Computed values

formula  system  method  remark  result
hydrogen-terminated Ge(110) surface  reaction GaCl3(g) + H* → GaCl2* + HCl(g) (exchange with a surface group; the two bonds swap partners) at a surface Ge atom, 1.36 nm² cell  rev-vdW-DF2//r2SCAN+rVV10  not checked against measurements  E_ads before reaction (negative = bound) -0.65 eV; reaction energy from separated reactants to separated products -0.01 eV; pre-desorption reaction energy, from separated reactants to adsorbed products -0.23 eV; desorption energy of the gas-phase product 0.23 eV
α-cristobalite SiO2(101) with 4.9 Q3 silanols (single Si-OH) per nm²  reaction O-SiHCl2* + OH → O-SiHCl(OH)* + Cl (ligand's substitution by a radical; following O-H* + SiHCl3 → O-SiHCl2* + HCl; the grafted Si is bonded to one O of the surface), 1.63 nm² cell  ωB97M-V//r2SCAN+rVV10 with a CCSD(T) cluster correction  not checked against measurements; an electron probably moves on adsorption; the surface has already gained unpaired spins  E_ads before reaction (negative = bound) -0.90 eV
dimerized Si(100)-(2×1) with one terminal Si-I bond per dimer atom  etch step (*Si)2(*SiI)SiI + HF(g) → (*Si)2(*SiI)SiF + HI(g) (HF replacing I), 1.18 nm² cell  HSE06-D3(BJ)//r2SCAN+rVV10 with a ωB97M-V cluster correction  not checked against measurements; includes the strain of a crowded layer  adsorption energy E_ads before reaction (negative = exothermic) -0.19 eV; reaction energy from separated reactants to separated products -0.16 eV; energy change on forming the adsorbed products from the separated reactants -0.52 eV; desorption energy E_des of the volatile product 0.36 eV